At the r2SCAN level, cubic MgMnSn (F-43m) shows a highest magnetic moment on any atom of 4.30 μB, a μ$_{0M}$ of 0.00 T and a lowest energy among non-FM spin configurations, referenced to FM of -90 meV per magnetic atom.